{"compound": "KRbSn2O3", "space_group": "R-3m", "method": "MACE-MPA-0 (machine-learned potential)", "remark": "doubtful: the cell and its end members may not have kept one structure", "enthalpy of mixing ΔH_mix from the R-3m end members Rb2Sn2O3 and K2Sn2O3 [meV per atom]": -0.165}